compound, case, theory, remark, result
SiI2 adsorbed on Si-terminated PtSi(011) (axes b < a < c), -, rev-vdW-DF2, -, "minimum Si(ads)-Si(surf) bond distance 2.45 Å; shortest Si-Pt distance (adsorbate Si, surface Pt) 2.48 Å; length of the longest I-Si bond within the adsorbed species 2.54 Å"
"polar orthorhombic (Pca21) ZrO2 with Gd on 6.25% of the cation sites, Si on 3.12% of the cation sites and compensating vacancies on 1.56% of the O sites", "stress-free, one quasi-random Zr29Gd2SiO63 cell, single domain, axis 1 the long one and 3 along the polarization as counted from fluorite", r2SCAN, not checked against measurements; functionals disagree widely, e33 -0.52 C/m2
gas-phase dissociative ionization e⁻ + TaEtCl3 → TaCl3 + C2H5⁺ + 2 e⁻, -, PBE0-D3(BJ)//ωB97X-D3(BJ), not checked against measurements; a ground state's spin is unsure, thermochemical threshold at 0 K 10.89 eV
"Si2H6 on H-terminated 4H-SiC(0001), all top-layer Si dangling bonds capped by H", molecularly adsorbed at 1.02 per nm², rev-vdW-DF2//r2SCAN+rVV10, not checked against measurements, binding energy to the surface (negative if bound) -0.22 eV
otherwise clean Si(001)-2×1, "reaction SiHCl* → Si* + HCl(g) (elimination from an adsorbed fragment; the group's Cl leaves with one of its own H atoms) bridging the two atoms of one dimer (Si and Si), 2.36 nm² cell", HSE06-D3(BJ)//r2SCAN+rVV10, not checked against measurements; its electronic state is in doubt; the path was followed in a higher electronic state; the products lie above the transition state; the saddle covers only part of the step, ΔE‡ 0.91 eV
a-InGaZnO4 at a low density of 5.53 g/cm³, "O atom (of a hydroxyl; neighbours Ga at 1.95 Å (which has 4 O), Zn at 2.07 Å (5 O), Zn at 2.36 Å (5 O); H at 0.968 Å; 0.97 Å from the defect) at interstitial H (charge +1; as a hydroxyl; nearest metals Ga at 2.3 Å, Zn at 2.6 Å, Zn at 2.9 Å, Zn at 3.6 Å and Zn at 3.6 Å)", LAK ΔSCF on r2SCAN geometries, "a learned potential made the glass; includes a lasting rearrangement of the glass; without the cell's charged background, about 0.2 eV higher per unit of positive charge", core-electron binding energy shift ΔCEBE of O 1s from the O mean in the defect-free film 1.94 eV
gaseous TiCl3(OEt), name: trichloro(ethoxo)titanium, PBE0-D3(BJ)//ωB97X-D3(BJ), not checked against measurements, first vertical ionization energy 10.69 eV; vertical electron affinity EA_v 1.44 eV; adiabatic electron affinity (EA_a) 2.13 eV; first VDE of the corresponding monoanion 2.72 eV
BH3 adsorbed on bare TiN(100), "coverage 0.86 per nm², intact", vdW-DF2, "the same calculation in r2SCAN+rVV10 missed its lab check; counts from the monomer, though the vapour can be largely dimers", binding energy to the surface (negative if bound) -1.75 eV
amorphous gallium zinc oxide with an atomic Ga:Zn ratio of 2:1, "Ga atom (bonded to 5 O; 3.91 Å from the defect) at an O vacancy holding one H (charge +1; as H on metal; the missing O was bonded to 3 Ga; nearest metals Ga at 1.8 Å, Ga at 2.0 Å, Ga at 2.3 Å, Zn at 3.2 Å and Ga at 3.3 Å)", r2SCAN, such values missed their lab check; a learned potential made the glass, gallium-71 quadrupolar coupling C_Q -17.9 MHz; EFG tensor asymmetry 0.53
"Si(GeH3)(OH)2-GeH3 + HOCl reaction in water (Si–Ge bond oxidation, cluster model of SiGe)", "3 additional explicit water molecules, 1 M etchant, stepwise oxidation", r2SCAN-D4/SMD//B3LYP-D4, "this method missed its lab check; in ωB97M-V/SMD it lies below a neighboring minimum, so is no barrier from that side", ΔG at 25 °C from the separated reactants to the first transition state (Si–O bond formation with hydrogen transfer) 53.6 kJ mol⁻¹
zero-bias junction of FE Hf0.5Zr0.5O2(001) (Pca2_1) with Ti-terminated TiN(111) on both sides, "8 cation planes thick, ordered alloy, rock-salt TiN strained to fit the film, abrupt single-domain model, polarization counted from cubic fluorite, at the interface that the polarization points away from", r2SCAN+rVV10, not checked against measurements; the film became distorted at an interface, areal density of O(film)–Ti(electrode) contacts 22.7 per nm²; smallest interatomic separation between film-side O and electrode-side Ti 2.08 Å; mean contact distance between the film's oxygen and the electrode's titanium atoms 2.16 Å; areal density of Zr(film)–Ti(electrode) contacts 13.9 per nm²; smallest interatomic separation between film-side Zr and electrode-side Ti 2.90 Å; mean contact distance between the film's zirconium and the electrode's titanium atoms 3.46 Å
gas-phase EI fragmentation pathway CoBr(CO)3 + e⁻ → Co(CO)3 + Br⁺ + 2e⁻, -, ωB97M-V//ωB97X-D3(BJ), not checked against measurements; a ground state's spin is unsure, thermochemical threshold at 0 K 14.75 eV